r2SCAN, for the best-conducting or the mean polarisation predicts that cubic NiGaAl in F-43m has an energy of the lowest plasmon for the best-conducting or the mean polarisation of 16.44 eV.